First-principles data

Compound & Symmetry & Method & Result \\
\hline
Fr$_2$Pb$_3$O$_6$ & C2/m, monoclinic & r2SCAN & electron effective mass at 11° from the c axis 1.9 m_0; electron mass transverse to that direction 3.0 m_0 \\
K$_2$CuHgF$_6$ & I4/m, tetragonal & r2SCAN & electron effective mass in the ab plane 2.3 m_0; m$_e$* along c 2.6 m_0 \\